Calculations on the first transition state in the aqueous cleavage of the Sn-O bond of Sn(OH)3-OSn(OH)2CH3 (a cluster model of a tin-oxo resist) by HF (3 further explicit waters, etchant at 1 mol/L, a path on which the metal first binds the new group; at this point: Sn-F forms and H transfer) with B3LYP-D4/C-PCM yield a Sn-O distance (bond to the leaving group) of 2.158 Å, a magnitude of the imaginary frequency of 68 cm-1, a Sn-F distance (forming bond) of 3.096 Å and an angle between the forming bond and the bond to the leaving group of 74 degrees.
With B3LYP-D4/C-PCM, we obtain for the second transition state in the aqueous cleavage of the Sn-O bond of Sn(OH)3-OGa(OH)2(H2O) (a cluster model of an oxide of In, Ga, Zn or Sn, such as IGZO or ITO) by H2O2 (keeping its O-O bond) (3 further explicit waters, etchant at 1 mol/L, a path on which the metal first binds the new group; at this point: H transfer) a Sn-O distance (bond to the leaving group) of 2.174 Å and a magnitude of the imaginary frequency of 531 cm-1.
With B3LYP-D4/C-PCM, we obtain for the first transition state encountered when aqueous F⁻ breaks the Sn-O bond of Sn(OH)3-OSn(OH)3 (a cluster representing SnO2) (4 further explicit waters, etchant at 1 mol/L, a path on which the metal first binds the new group; at this point: Sn-F forms) a Sn-O distance (bond to the leaving group) of 2.157 Å, a magnitude of the imaginary frequency of 82 cm-1, a Sn-F distance (forming bond) of 3.027 Å and an angle between the forming bond and the bond to the leaving group of 74 degrees.
With B3LYP-D4/C-PCM, we obtain for the first TS of the aqueous Sn(OH)3-OSn(OH)3 + H3PO4 reaction (Sn-O bond breaking, cluster model of SnO2) (4 further explicit waters, etchant at 1 mol/L, a path on which the metal first binds the new group; at this point: Sn-O forms) a Sn-O distance (bond to the leaving group) of 2.050 Å, a magnitude of the imaginary frequency of 71 cm-1, a Sn-O distance (forming bond) of 2.983 Å and an angle between the forming bond and the bond to the leaving group of 73 degrees.